We ran DLPNO-CCSD(T)/CBS//B3LYP-D4 plus ωB97M-V/SMD solvation on the aqueous cleavage of the Ge-O bond of Ge(OH)3-OSiH3 (a cluster model of SiGe's oxide) by HF2⁻ (3 further explicit waters, etchant at 1 mol/L, associative path) (remark: this method missed its lab check) and found that its Δ‡G at 25 °C (greatest increase from the reactants or any preceding local minimum) is 41.8 kJ mol⁻¹ and its log10 k (Eyring, per bond, k in s⁻¹, 25 °C, 1 M etchant) is 5.5.
When perovskite SrTiO3 with 1 La for Sr and 1 Al for Ti in 4 formula units (lowest arrangement found, (110) film at -2% biaxial strain, space group Pm) is calculated with DFT-LDA (remark: not checked against measurements; for one orientation of the dopants), the strain energy referenced to the fully relaxed, stress-free cell is 66.9 meV per formula unit and the mean in-plane stress (positive for tension) is -8.2 GPa.
When an ordered monolayer of the carboxylic acid C7H6O2 (R-COOH → RCOO* + H*, R = phenyl, H* on a surface anion) on bare α-Al2O3(0001) slab (3.41 molecules per nm², 2 per cell) is calculated with rev-vdW-DF2 (remark: this kind of calculation missed its lab check; such tilts were far too large), the average angle between the molecular tails and the surface normal is 27.5 deg.
We ran r2SCAN on HSE06 geometries on an oxygen divacancy (V(O)–V(O)) in hafnon (HfSiO4) (charge +1, spin 1/2, about C2v symmetry, nucleus: Si with 4 O at 1.62 to 1.65 Å, 5.43 Å from the atom with the most spin, mean of 2 alike) (remark: the isotropic part lacks core polarization) and found that its isotropic hyperfine interaction with the ²⁹Si nucleus is -12.0 MHz and its ²⁹Si dipolar hyperfine coupling T (A∥ = a_iso + 2T) is -0.52 MHz.
We ran RPBE//PBE0-D3(BJ) on the gas-phase reaction TiCl4 → TiCl3 + Cl and found that its heat of reaction, ΔH, at 298 K is 380.4 kJ mol⁻¹.
We ran ωB97M-V/SMD//B3LYP-D4 on Si(CH3)3-OH dissolved in water (before any attack on the bond shown by the dash) and found that its Si-O WBO (bond to leaving group) is 0.73, its IAO charge on the central Si atom is 1.61 e, its intrinsic atomic orbital (IAO) charge of the departing oxygen is -0.92 e, its HOMO energy is -10.185 eV and its lowest virtual orbital energy ε_L (possibly a diffuse state) is 0.965 eV.
We ran r2SCAN meta-GGA on a substitutional hafnium impurity at the carbon site (Hf(C)) in 4H-SiC [P6_3mc, hexagonal] (4H polytype, hexagonal (h) C site, charge +2, Hf relaxed off the site, like an interstitial beside a vacancy) and found that its on-site spring constant k_min of hafnium in the most compliant direction is 24.6 eV/Å², its intermediate principal on-site spring constant k_mid of hafnium is 35.0 eV/Å² and its maximum principal value of the onsite force-constant tensor Φ_ii of the hafnium atom is 39.9 eV/Å².
We ran ωB97M-V//ωB97X-D3(BJ) on the reactant complex of the gas-phase protolysis Cu(iPr-amd) + N2H4 → Cu(NH2NH) + HiPr-amd (singlet; HiPr-amd: N,N'-diisopropylacetamidine, iPr-amd: N,N'-diisopropylacetamidinate) (remark: not checked against measurements) and found that its relative enthalpy ΔH at 298 K (isolated reactants taken as zero) is -126.9 kJ mol⁻¹.
When a vacant Ga lattice site in β-Ga2O3 (octahedral Ga site, charge -3, no free-carrier scattering, 1e20 defects/cm³, averaged over directions) is calculated with r2SCAN + T-matrix and Boltzmann transport (remark: this method missed its lab check on dopants that give free carriers; the defect's scattering is probably a little low; probably a little high, from the phonon mesh; a lower structure may have been missed; this charge state may not be the stable one), the decrease in the lattice contribution to the thermal conductivity at 300 K is 27 % and the extra thermal resistivity at T = 300 K is 20 m K/kW.
When Mn on Ga's site in wurtzite GaN [P63mc] (charge +2, spin 1, about C3v symmetry, nucleus: Ga with 4 N at 1.94 to 1.95 Å, 5.51 Å from the atom with the most spin, mean of 3 alike) is calculated with r2SCAN on HSE06 geometries, the nuclear quadrupole coupling constant (NQCC) of gallium-69 is -2.58 MHz and the net spin within the atom's Voronoi cell is 0.000 electrons.
When Si(CH3)(OH)2–NHSiH3 + H3O⁺(aq) (Si–N acid hydrolysis, SiCN cluster model) (3 further explicit waters, etchant at 1 mol/L, associative path) is calculated with r2SCAN-D4/SMD//B3LYP-D4 (remark: this method missed its lab check; ωB97M-V's Si-N barriers are far below those from measured etch rates), the Δ‡G at 25 °C (greatest increase from the reactants or any preceding local minimum) is 42.0 kJ mol⁻¹ and the log10 k (Eyring, per bond, k in s⁻¹, 25 °C, 1 M etchant) is 5.4.
We ran GGA-PBEsol on MoB [I4_1/amd, tetragonal] (r2SCAN structure) and found that its product of bulk resistivity and electron mean free path for current along a, with constant mean free path is 9.24 ×10⁻¹⁶ Ω m², its c-axis ρ₀λ figure of merit in the constant-mean-free-path approximation is 13.7 ×10⁻¹⁶ Ω m² and its resistivity-mean free path product ρλ in the constant-λ approximation (from the orientationally averaged conductivity) is 10.4 ×10⁻¹⁶ Ω m².
We ran rev-vdW-DF2 on the reaction RhCp(CO)2* + O* → RhCp(CO)* + CO2* on Rh(211) (remark: this method puts whole depositions too far uphill; a bond is so stretched that an adsorbate may be little more than its pieces) and found that its ΔE of reaction with adsorbates at infinite separation is 0.33 eV.
We ran RPBE on C migration by the interstitial mechanism in Cu [Fm-3m] (path: the lowest for long-range travel) (remark: the same calculation in PBEsol missed its lab check) and found that its ΔV_m (> 0 if the migration barrier rises under compression) is 2.2 Å³, its rate of change of the diffusion barrier with equibiaxial tensile strain in the (111) plane, lowest value over orientations is -103 meV/%, its strain derivative of the migration barrier for biaxial strain in the (111) plane (tensile positive), maximum over orientations is 59 meV/%, its smallest signed change in migration barrier per unit tensile strain over all orientations, uniaxial stress along [100] is -34 meV/% and its max. dE_m/dε over orientations (uniaxial stress ∥ [100], tensile ε > 0) is 58 meV/%.
When tetrakis(dimethylamido)hafnium adsorbed on a full inhibitor layer of p-toluidine (bound by toluidine → C7H8N* + ½ H2; 2.0 per nm²) on pristine W(110) (1.48 nm² cell) is calculated with transition-state theory on optB88-vdW//r2SCAN+rVV10 (remark: not checked against measurements; with estimated vibrations), the activation energy of non-dissociative desorption at 250 °C (Arrhenius) is 1.01 eV, the 150 °C rate constant for desorption as the intact molecule, as log10(k/s⁻¹) is 7.1, the 250 °C rate constant for desorption as the intact molecule, as log10(k/s⁻¹) is 9.4 and the 350 °C rate constant for desorption as the intact molecule, as log10(k/s⁻¹) is 10.9.
When solid Si4O4Cl8 (SMILES Cl[Si]1(Cl)O[Si](Cl)(Cl)O[Si](Cl)(Cl)O[Si](Cl)(Cl)O1) (molecular crystal, space group P-1, 1 formula unit per primitive cell) is calculated with r2SCAN+rVV10//rev-vdW-DF2 (remark: the same calculation in rev-vdW-DF2 missed its lab check on differences between like compounds), the electronic sublimation energy (no vibrational corrections) is 112.2 kJ mol⁻¹ and the enthalpy change on sublimation at 298 K is 107.5 kJ mol⁻¹.